Compound; Symmetry; System; Functional; −eΔφ across the fault, going toward the cation face (φ = electrostatic potential) [eV]
BeO; P63mc, hexagonal; (0001) I1 intrinsic stacking fault, 2% biaxial tensile strain in the plane; PBEsol on r2SCAN geometries; -0.168